Calculated properties

MnMgF4 (space group #14), substitutional oxygen on the fluorine site (next to 1 Mg and 2 Mn), 1 in 24 by HLE16 => net spin moment of the cell 1 μB, largest spin moment on one atom 4.736 μB
tin(IV) sulfide (space group #141) by HSEsol => computed widest gap near the Fermi level 2.027 eV, computed gap between filled and empty levels 2.027 eV; vs expt.: SnS2 (2H): band gap 2.18 eV
chromium dibromide (space group #136) by HISS => computed band gap 4.0 eV
V6Ge2P (space group P31m), neutral V-on-Ge antisite, 27-atom cell, from the pure elements by rev-vdW-DF2 (remark: doubtful: it includes the strain energy of another functional's geometry) => defect formation energy 1.1 eV
CrMgRbF6 (space group #149) by r²SCAN => largest spin moment on one atom 2.556 μB
Ni6ZrSi4 (space group #187) by HSE06 => elastic constant C44 110.4 GPa, Poisson's ratio (Hill average) 0.306
ErH3O3 (space group #176), (0001) surface, 3.5 Å film by MACE-MPA-0 (machine-learned potential) (remark: not the ground state) => surface energy 0.2 J/m2
CuGaSiO4 (space group I212121), neutral O vacancy (next to 1 Ga and 1 Si), 28-atom cell, from the pure elements by MS-PBEl (remark: doubtful: it includes the strain energy of another functional's geometry) => defect formation energy 3.1 eV